{"compound": "surface-fluorinated monoclinic HfO2(001) bearing 7.6 bridging fluorine atoms per square nanometer", "system": "surface Hf atom (bonded to 4 O and 2 F, and to F of the adsorbate; 1.1 Å below the adsorbate-free surface's top heavy atom; one of 2 alike) beside reacted hexafluorobutadiene (split into C4F5 (on Hf and O) and F (on Hf)), coverage 0.95 per nm²", "method": "PBEsol ΔSCF on r2SCAN+rVV10 geometries", "remark": "its lab check passed, but had no case like this; one of several forms of this termination; the surface is metastable, as it has a lower form; other products may be lower; less sure for a transition metal in a compound", "Hf 4f7/2 chemical shift referenced to the substrate's own Hf 4f7/2 line [eV]": 0.16}